Computed values

compound	space group	case	functional	result
NiTa1.5Sb0.5O6	P42/mnm	random alloy	r2SCAN+U	atomic volume 11 A^3/atom
Ba4RhO6	R-3c	(11-20) surface, ending in 2 Ba over 2 O	r²SCAN	atom-projected moment m of the Rh atoms closest to the surface 0.49 μB